compound, symmetry, system, experiment, method, remark, result
NaTa₁₃Bi₂, "P4/mmm, no. 123", -, -, r2SCAN+rVV10, -, net spin moment 0.00 μB/atom
HfZrN2, P4/mmm, -, -, DFT (r2SCAN), -, volume 11.8 A^3/atom
AlSbO₄, "I4₁md, no. 109", -, -, DFT (r2SCAN), -, bulk modulus K 222 GPa
Th2Pa2O9, P-3m1, -, -, DFT (r2SCAN), -, bulk modulus K 204 GPa
Ga₇BN₈, "Cm, no. 8", (001) surface plane, -, DFT (r2SCAN), -, surface energy γ 1.56 J/m²
Cs2Zr4O9, R-3m, (0001) surface, -, r2SCAN+rVV10, -, surface energy γ 0.27 J/m²
K₃Ta₄N₈, "P4̄, no. 81", -, -, DFT (r2SCAN), the magnetic order is undecided, net spin moment 0.07 μB/atom
SnS, Im-3, -, "SnS (Pnma): cohesive energy 682 kJ/mol (heats of formation); SnS (herzenbergite, GeS type, Pnma): density 5.197 g/cm³ (298 K, X-ray diffraction)", r2SCAN+rVV10, -, crystallographic density Dx 4.30 g cm⁻³; ΔE vs. competing phases 206 meV per atom; E_coh per atom 3.59 eV per atom
Na₂CuN, "P3̄m1, no. 164", -, -, DFT (r2SCAN), -, bulk modulus K 58 GPa
NaGeP, "P6₃mc, no. 186", -, -, r2SCAN+rVV10, -, volume 21.3 A^3/atom
La3NBr3, I4132, (100) surface, -, r2SCAN+rVV10, -, surface energy γ 0.54 J/m²
Fe3Pd4, C2/m, interstitial H, -, DFT (r2SCAN), -, binding energy of an extra hydrogen atom to the host lattice -0.16 eV; excess volume of the cell with one added H atom over the pristine cell 2.3 Å^3; difference in total cell magnetic moment (with minus without one interstitial H atom) -0.16 Bohr magnetons; decrease in total magnetic moment on adding one H atom 0.16 Bohr magnetons
Hf₂In₂N, "R3̄m, no. 166", -, -, DFT (r2SCAN), -, formation enthalpy -0.84 eV per atom
La3Cu4Sn4, Immm, (011) surface, -, DFT (r2SCAN), -, work function φ 3.61 eV
Cs2Te2, Cmmm, -, -, G0W0 with spin-orbit coupling, -, calculated bandgap energy 2.02 eV
Ga₅Al₃GeO₁₄, "Cm, no. 8", -, -, hybrid DFT (HSE06), -, bulk modulus calculated with the HSE06 hybrid functional 187 GPa; shear modulus (HSE06) 94 GPa; modulus of elasticity (HSE06) 242 GPa
Mn₂CoBe₃, "P6₃/mmc, no. 194", -, -, DFT (r2SCAN), -, shear modulus 122 GPa; Young's modulus 276 GPa
Ti3MoTe3O2F16, P1, -, -, r2SCAN+rVV10, -, volume 15.9 A^3/atom
Y₃Sc₂Ga₃O₁₂, "Ibca, no. 73", -, -, DFT (r2SCAN), -, net spin moment 0.00 μB/atom
Sc₂Zr₃CoNi₄Sn₅, "C2, no. 5", (423̄) surface plane, -, DFT (r2SCAN), -, surface energy γ 1.70 J/m²
Pd15CuBeBi7, P1, -, -, DFT (r2SCAN), -, crystallographic density Dx 11.93 g cm⁻³; ΔE vs. competing phases 76 meV per atom; E_coh per atom 3.76 eV per atom; electronic DOS g(EF) 0.38 per eV per atom
FeCo₄Al₃, "P4/mmm, no. 123", -, -, DFT (r2SCAN), -, volume 11.4 A^3/atom
CaBe₂N₂, "I4/mcm, no. 140", -, -, DFT (r2SCAN), -, calculated bandgap energy 2.02 eV
La2AlRhO6, R-3, (2-1-13) surface, -, DFT (r2SCAN), -, surface energy γ 1.71 J/m²
Y₆N₅, "C2/m, no. 12", -, -, r2SCAN+rVV10, -, elongation of the equilibrium crystal habit 1; equilibrium morphology flatness 1.01; area fraction of the dominant facet family in the Wulff shape 63 %; ⟨γ⟩_Wulff 1.31 J/m²; formation energy of a 5 nm nanoparticle -1.649 eV per atom; Wadell sphericity of the Wulff polyhedron 0.82
Cs₈(N₃)₇(OH), "Pmm2, no. 25", (110) surface plane, -, DFT (r2SCAN), -, surface energy γ 0.14 J/m²
Li₂SnTeO₆, "Pnn2, no. 34", "(010) surface plane, atoms: as cut", -, r2SCAN+rVV10, -, E_vac − E_VBM (semilocal DFT) 8.76 eV; electron affinity Eea calculated with a semilocal XC functional 5.64 eV
ZnNiWO6, P42nm, -, -, r2SCAN+U, -, net spin moment 0.00 μB/atom
Ga₂Si₂O₅, "Fm3̄m, no. 225", -, -, hybrid DFT (HSE06), -, calculated minimum direct band gap 3.42 eV; calculated band-gap energy (incl. SOC) 3.42 eV; crystallographic density Dx 2.66 g cm⁻³; ΔE vs. competing phases 172 meV per atom
MgSc2HfTe6, P-31c, -, -, r2SCAN+rVV10, -, E_f(V_Te) at the surface 3.18 eV
PbAl₂O₄, "Cmcm, no. 63", -, -, DFT (r2SCAN), -, shear modulus 42 GPa; Young's modulus 110 GPa
Rh₂FeGa, "P4/mmm, no. 123", -, -, DFT (r2SCAN), -, "maximum magnetic moment on an individual atom 3.40 Bohr magnetons; spontaneous magnetization 0.00 T; abs((N_↑ − N_↓)/(N_↑ + N_↓)) at EF 0.00 %; lowest energy among non-FM spin configurations, referenced to FM -42 meV per magnetic atom"